Computed values

CuInF4 [R-3m] | SevenNet-0 (machine-learned potential) | V/N 13 Å³ per atom
hexagonal titanium [P6/mmm], under biaxial strain of +3% in the (10-10) plane | DFT-LDA | density of electronic states g(E) within roughly 0.2 eV on either side of the Fermi level 1.011 states/eV per atom | ΔE vs. the undeformed cell 19.75 meV/atom | average in-plane stress (σ_xx + σ_yy)/2 (tensile > 0) 6.594 GPa